Calculated properties

At the r2SCAN+U level, tetragonal MnCrAsO6 (P4_2nm) (at 300 kelvin) shows a median free path of the heat carriers of 100 nm, a median speed of heat-carrying phonons of 4.6 km/s and a median relaxation time of heat-carrying phonons of 20 ps.

According to r²SCAN, cristobalite-type boron phosphate (at 600 kelvin) has a κL of 22 W/(m K), an isotope-pure lattice thermal conductivity (LTC) of 22 W/(m K), a lattice contribution to the thermal conductivity with 100 nm grains of 16 W/(m K), a lattice heat diffusivity of 7.1 mm²/s, an isochoric volumetric heat capacity of 3.14 MJ/(m³ K) and a heat-capacity-weighted phonon–phonon linewidth in per cent of frequency of 1.5.

According to r²SCAN, triclinic NdCuW2O8 (P-1) (remark: 4f levels left out) has an energy above the convex hull of 35 meV/atom, a crystal density of 7.16 g/cm3 and a formation energy per atom including spin-orbit coupling of -2.406 eV per atom.

According to r2SCAN with spin–orbit coupling, p-type carriers in orthorhombic MgNi2H3 (Cmce) (remark: The undoped crystal's own electrons and holes change the coefficient by 10 μV/K or more up to 10²⁰ per cm³ at 300 K, up to 10²¹ at 600 K and up to 10²¹ at 900 K, and the second set's often at heavier doping and lower temperature too. Those values hang on the overlap, and on giving electrons and holes the same relaxation time. r2SCAN can close a real gap) has a max. power factor/τ (T = 300 K) of 0.0065 ×10¹⁰ W/(m K² s), a max. power factor/τ (T = 600 K) of 0.087 ×10¹⁰ W/(m K² s) and a max. power factor/τ (T = 900 K) of 0.14 ×10¹⁰ W/(m K² s).